| compound | symmetry | functional | result | observed |
|---|---|---|---|---|
| monoclinic Cs2SnICl3 | Cm | r2SCAN+rVV10 | mass per unit volume 3.67 g/cm^3; signed distance to the hull of all other phases (positive above) 22 meV/atom; crystal binding energy relative to isolated atoms 3.21 eV atom⁻¹ | - |
| trigonal Na2ThF6 | P321 | r2SCAN | mass per unit volume 5.54 g/cm^3; crystal binding energy relative to isolated atoms 5.32 eV atom⁻¹ | - |
| Hf2CS MAX phase | P63/mmc | r2SCAN | mass per unit volume 11.22 g/cm^3; signed distance to the hull of all other phases (positive above) -46 meV/atom; DOS(EF) 0.14 per eV per atom | - |
| rhombohedral CsBO2 | R-3c | r2SCAN+rVV10 | mass per unit volume 4.00 g/cm^3; signed distance to the hull of all other phases (positive above) -40 meV/atom; crystal binding energy relative to isolated atoms 5.66 eV atom⁻¹ | CsBO2 (cubic): density 3.7 g/cm³ (approximate) |